Computed values

Task: estimate the RPBE result for ordered PtSe0.5S0.5(110) surface in No. 115 (remark: on (110), C next to Pt, O to Se, at a higher saddle than the lowest, with the bond at 1.71 Å).
Answer: CO2 dissociation TS energy (RPBE) 2.23 eV

Q: What does RPBE give for orthorhombic palladium monosilicide(011) surface (remark: on (011), nearest to Si, at a higher saddle than the lowest, with the bond at 1.23 Å)?
A: The CO2 dissociation TS energy (RPBE) is 0.83 eV.